DFT results

At the DFT-PBEsol level, Bi1 Cs1 In1 K1 (space group R3m, rhombohedral) (at 1 GPa) shows a volume of 39 Å³ per atom.

At the DFT-r2SCAN level, Co3 Ga2 Mn1 (space group P-3m1, trigonal) (+2.4% uniaxial strain along [1-100]) shows a volume of 12 Å³ per atom.